Simulation summary

Q: What does rSCAN give for InGaNAs [Pmm2]?
A: The density of electronic states g(E) within roughly 0.2 eV on either side of the Fermi level is 0.220 states/eV per atom and the ⟨vF⟩ is 4.856 10⁵ m/s.

Task: estimate the DFT-PBEsol result for ordered PtNiGe0.5Si1.5 [Pm] (ε_biax = +0.8% in the (001) plane).
Answer: density of electronic states g(E) within roughly 0.2 eV on either side of the Fermi level 0.329 states/eV per atom, elastic strain energy 1.454 meV/atom and average in-plane stress (σxx + σyy)/2 (tensile > 0) 2.206 GPa

Task: estimate the AM05 result for Pt4GeSi [P-6m2] (on the lattice of Ru4GeSi).
Answer: density of electronic states g(E) within roughly 0.2 eV on either side of the Fermi level 0.515 states/eV per atom

Task: estimate the DFT-PBEsol result for the gold indium oxide AuInO2 [P63/mmc] (under uniaxial strain of +2.4% in the [11-20] direction) (remark: doubtful).
Answer: density of electronic states g(E) within roughly 0.2 eV on either side of the Fermi level 0.062 states/eV per atom

Task: estimate the DFT-PBE result for the barium hafnium tin selenide Ba2HfSnSe6 [P4/mmm] (at 2.5 GPa).
Answer: density of electronic states g(E) within roughly 0.2 eV on either side of the Fermi level 0.454 states/eV per atom

Q: What does DFT-PBEsol give for the lanthanum nickel silicide LaNi2Si [R-3m] (+3.38% shear, axes [0001] and [11-20])?
A: The density of electronic states g(E) within roughly 0.2 eV on either side of the Fermi level is 0.701 states/eV per atom, the ⟨vF⟩ is 4.225 10⁵ m/s, the elastic strain energy is 0.730 meV/atom and the shear stress is 0.466 GPa.

Task: estimate the DFT-r2SCAN result for the vanadium iron nitride VFeN2 [P-4m2].
Answer: density of electronic states g(E) within roughly 0.2 eV on either side of the Fermi level 0.696 states/eV per atom, ⟨vF⟩ 2.453 10⁵ m/s, spin polarisation in the vicinity of the Fermi level -28.53 % and largest local magnetic moment (spin contribution) 2.468 Bohr magnetons

Q: What does AM05 give for ordered Sn0.5Ge2.5V2 [I-4] (at the lattice parameters of SnSi4Ge5)?
A: The density of electronic states g(E) within roughly 0.2 eV on either side of the Fermi level is 0.718 states/eV per atom.

Q: What does WC give for ordered In0.5Al0.5P0.5Sb0.5 [P3m1] (at the lattice parameters of InGaPSb)?
A: The density of electronic states g(E) within roughly 0.2 eV on either side of the Fermi level is 0.088 states/eV per atom.

Q: What does DFT-PBEsol give for SiC [P-6m2]?
A: The density of electronic states g(E) within roughly 0.2 eV on either side of the Fermi level is 0.274 states/eV per atom and the ⟨vF⟩ is 11.11 10⁵ m/s.

Task: estimate the DFT-PBE result for L12 ScAl3 [Pm-3m] (-1.5% biaxial strain in the (001) plane).
Answer: density of electronic states g(E) within roughly 0.2 eV on either side of the Fermi level 0.322 states/eV per atom, ⟨vF⟩ 7.257 10⁵ m/s, elastic strain energy 5.084 meV/atom and average in-plane stress (σxx + σyy)/2 (tensile > 0) -3.219 GPa

Task: estimate the DFT-PBE result for the barium ruthenium tin oxide Ba2RuSnO6 [P4/mmm].
Answer: density of electronic states g(E) within roughly 0.2 eV on either side of the Fermi level 0.379 states/eV per atom, spin polarisation in the vicinity of the Fermi level 10.56 % and largest local magnetic moment (spin contribution) 0.856 Bohr magnetons

Q: What does DFT-PBE give for tetragonal MoSi2 (at 8 GPa)?
A: The density of electronic states g(E) within roughly 0.2 eV on either side of the Fermi level is 0.083 states/eV per atom.

Task: estimate the DFT-PBE result for Pt6GeSi2 [P31m].
Answer: density of electronic states g(E) within roughly 0.2 eV on either side of the Fermi level 0.184 states/eV per atom

Q: What does vdW-DF give for Co2AgCu2 [R-3m]?
A: The density of electronic states g(E) within roughly 0.2 eV on either side of the Fermi level is 0.550 states/eV per atom, the spin polarisation in the vicinity of the Fermi level is -46.81 % and the largest local magnetic moment (spin contribution) is 1.586 Bohr magnetons.

Task: estimate the PW91 result for the gold antimonide Au2Sb [P4/nmm].
Answer: density of electronic states g(E) within roughly 0.2 eV on either side of the Fermi level 0.442 states/eV per atom

Task: estimate the rSCAN result for BiNbBaNaO6 [F-43m] (at 12 GPa).
Answer: density of electronic states g(E) within roughly 0.2 eV on either side of the Fermi level 0.154 states/eV per atom

Measurements on Au (Fm-3m) find a shear modulus of 27.6 GPa, a Young's modulus of 78 GPa (fcc), a C11 of 191 GPa (cubic, single crystal, 298 K, adiabatic) and a C12 of 157 GPa (single crystal, 298 K, adiabatic).
Q: What does DFT-PBE give for Au?
A: The density of electronic states g(E) within roughly 0.2 eV on either side of the Fermi level is 0.292 states/eV per atom, the ⟨vF⟩ is 13.30 10⁵ m/s, the modulus of rigidity (Hill average) is 19.64 GPa, the aggregate Young's modulus Y (VRH) is 56.28 GPa, the c11 is 154.2 GPa and the c12 is 131.3 GPa.

Q: What does DFT-r2SCAN give for Pt2LiAg3H4 [C2]?
A: The density of electronic states g(E) within roughly 0.2 eV on either side of the Fermi level is 0.107 states/eV per atom.

Task: estimate the DFT (LDA) result for the vanadium aluminum antimonide V6AlSb [Pm-3].
Answer: density of electronic states g(E) within roughly 0.2 eV on either side of the Fermi level 1.563 states/eV per atom

Task: estimate the DFT-PBE result for the vanadium niobium nitride VNbN2 [P3m1].
Answer: density of electronic states g(E) within roughly 0.2 eV on either side of the Fermi level 0.551 states/eV per atom and ⟨vF⟩ 2.613 10⁵ m/s

Q: What does rev-vdW-DF2 give for GeScSbTe4 [R3m] (ε_biax = -1.6% in the (0001) plane) (remark: doubtful)?
A: The density of electronic states g(E) within roughly 0.2 eV on either side of the Fermi level is 0.095 states/eV per atom.

Q: What does WC give for full-Heusler AlRu2Ta (at 15 GPa)?
A: The density of electronic states g(E) within roughly 0.2 eV on either side of the Fermi level is 0.040 states/eV per atom.

Task: estimate the DFT-PBEsol result for the potassium lanthanum niobium oxide KLaNb2O6 [P4/mmm].
Answer: density of electronic states g(E) within roughly 0.2 eV on either side of the Fermi level 0.278 states/eV per atom

Q: What does DFT-PBEsol give for a nanosheet of vanadium tin selenide VSnSe4 (uniaxially strained in-plane by +2%, normal to a shortest lattice vector, remaining dimensions unchanged)?
A: The density of electronic states g(E) within roughly 0.2 eV on either side of the Fermi level is 0.462 states/eV per atom, the elastic strain energy is 2.884 meV/atom and the in-plane uniaxial stress (+ tensile, − compressive) is 1.296 N/m.

Q: What does LAK give for intermetallic Pd2AuIn [Fm-3m] (at 10 GPa)?
A: The density of electronic states g(E) within roughly 0.2 eV on either side of the Fermi level is 0.353 states/eV per atom and the ⟨vF⟩ is 9.731 10⁵ m/s.

Task: estimate the WC result for LiCaAlP2 [Pmmm].
Answer: density of electronic states g(E) within roughly 0.2 eV on either side of the Fermi level 0.506 states/eV per atom

Task: estimate the DFT (LDA) result for the molybdenum phosphide MoP2 [C2/m] (under uniaxial strain of -1% in the [010] direction).
Answer: density of electronic states g(E) within roughly 0.2 eV on either side of the Fermi level 0.210 states/eV per atom, elastic strain energy 1.427 meV/atom and axial stress under uniaxial loading (tensile positive) -3.252 GPa

Q: What does DFT-PBEsol give for intermetallic AuAg [Pm] (+0.75% shear, axes [010] and [001])?
A: The density of electronic states g(E) within roughly 0.2 eV on either side of the Fermi level is 0.258 states/eV per atom, the elastic strain energy is 0.081 meV/atom and the shear stress is 0.198 GPa.

Task: estimate the BLYP result for Ga2AsSb [R3m].
Answer: density of electronic states g(E) within roughly 0.2 eV on either side of the Fermi level 0.030 states/eV per atom

Task: estimate the DFT-PBEsol result for HfWO4 [P4/mmm] (-1.5% uniaxial strain along [001]).
Answer: density of electronic states g(E) within roughly 0.2 eV on either side of the Fermi level 0.612 states/eV per atom, elastic strain energy 3.863 meV/atom and axial stress under uniaxial loading (tensile positive) -8.067 GPa

Q: What does DFT (LDA) give for intermetallic Pd3Ag3Sn2 [Pmm2] (ε_biax = -0.8% in the (100) plane)?
A: The density of electronic states g(E) within roughly 0.2 eV on either side of the Fermi level is 0.414 states/eV per atom.